Computed values

| compound | system | method | remark | log₁₀ of uptake rate on oxidized Cu over SiOCH (lower limit, 150 °C) | log₁₀ of uptake rate on oxidized Cu over SiOCH (lower limit, 250 °C) | log₁₀ of uptake rate on oxidized Cu over SiOCH (lower limit, 350 °C) | upper limit of the base-10 logarithm of the uptake rate on oxidised copper relative to SiOCH at 150 °C | upper limit of the base-10 logarithm of the uptake rate on oxidised copper relative to SiOCH at 250 °C | upper limit of the base-10 logarithm of the uptake rate on oxidised copper relative to SiOCH at 350 °C |
|---|---|---|---|---|---|---|---|---|---|
| (100)-oriented Cu2O carrying 5.6 OH/nm² in bridge sites (simulating copper's native oxide) relative to methyl-capped amorphous SiO2 carrying 2.8 Si-CH3 and 1.4 residual OH per nm² (simulating SiOCH) | initial uptake of tricarbonyl(trimethylenemethane)ruthenium after the inhibitor bis(dimethylamino)dimethylsilane (100 Pa; a layer with a one-molecule gap in each cell wherever it stays, which leaves SiOCH with none), precursor at 10 Pa | transition-state theory on optB88-vdW//r2SCAN+rVV10 (no better than guessing on published processes) | r2SCAN+rVV10 missed its lab check on sticking probabilities; first steps on ideal surfaces, not a film's selectivity; one patch of a glass that a learned potential made; the limits are for a further step that takes 1 s or no time; the slab may have a lower form; this approach missed its lab check on selectivity; uptake on SiOCH may be too low; uptake on oxidised Cu is rough | -2.9 | -2.4 | -2.0 | 2.9 | 3.8 | 5.3 |